DFT results

Crystal  System  Method  Remark  Result
slab model of the tetragonal HfO2 (101) surface (P42/nmc, free-standing, 6 cation layers)  indexed on a 3.6 × 3.6 × 5.2 Å cell, with 2 H2O taken up on each face, doped with 1 La for Hf and 1 interstitial H per 45 Å² cell, dopants in the second cation layer at the face with the lower vacuum level before doping  r2SCAN+rVV10  not checked against measurements; the doped film is only metastable; sensitive to the arrangement of H  average bond-vector distortion on doping, cation layer 1 counted from the higher-vacuum-level face of the undoped film 0.06 Å; average bond-vector distortion on doping, cation layer 2 counted from the higher-vacuum-level face of the undoped film 0.14 Å; average bond-vector distortion on doping, cation layer 3 counted from the higher-vacuum-level face of the undoped film 0.21 Å; average bond-vector distortion on doping, cation layer 4 counted from the higher-vacuum-level face of the undoped film 0.25 Å; average bond-vector distortion on doping, cation layer 5 counted from the higher-vacuum-level face of the undoped film 0.50 Å; average bond-vector distortion on doping, cation layer 6 counted from the higher-vacuum-level face of the undoped film 0.55 Å
cleavage of the Ti–O bond of Ti(OH)3–OSi(OH)3, a molecular model of titanium silicate, by HF together with H3O⁺ in water  3 further explicit waters, etchant at 1 mol/L, its parts already together, a path on which the metal first binds the new group  LC-ωPBE-D3(BJ)/SMD//B3LYP-D4  this method missed its lab check; the change with temperature is unreliable; the metal has fewer neighbors than in many solids, so may react far more easily than its film; the metal may hold too few waters; ωB97M-V's barriers on metals are below measured ones; forms with a further bridge, which can be much lower, were left out  common logarithm of the transition-state theory (TST) rate per bond per second with 1 molar pre-associated etchant at 80 °C 8.3
single Sn adatom on clean Si(100)-p(2×2) with buckled dimers  -  transition-state theory on HSE06//r2SCAN+rVV10 with r2SCAN+rVV10's prefactor  the same calculation in r2SCAN+rVV10 missed its lab check on barriers; assumes that the spin changes freely along the path  surface-diffusion hop rate per path, lowest-barrier direction, 25 °C 4e+06 s⁻¹; surface-diffusion hop rate per path, lowest-barrier direction, 100 °C 5.8e+07 s⁻¹; surface-diffusion hop rate per path, lowest-barrier direction, 250 °C 1.2e+09 s⁻¹; surface-diffusion hop rate per path, lowest-barrier direction, 400 °C 6.6e+09 s⁻¹
amorphous In-Ga mixed oxide with a molar In-to-Ga ratio of 1:1  O atom (bonded to 1 In and 3 Ga; 3.67 Å from the defect) at interstitial H (charge -1; as a hydroxyl; nearest metals Ga at 2.5 Å, In at 2.5 Å, In at 2.7 Å, In at 2.7 Å and In at 2.8 Å)  LAK on r2SCAN geometries  such values missed their lab check; a learned potential made the glass; it may ionize in a larger cell; metals trap two of the electrons, and in HSE06 such forms are almost never as stable as charge +1; includes a lasting rearrangement of the glass  NQCC C_Q for ¹⁷O 3.58 MHz